We ran sX-LDA on NaLi2Sc6Nb3N12 (Fmm2) and found that its calculated energy band gap is 1.5 eV.
When the (010) surface plane of TaNb₂Mo₂Si₁₀ (Fmmm) (8.0 Å thick film) is calculated with hybrid DFT (HSE06) (remark: doubtful: it includes the strain energy of another functional's geometry), the surface energy γ is 2.1 J m-2.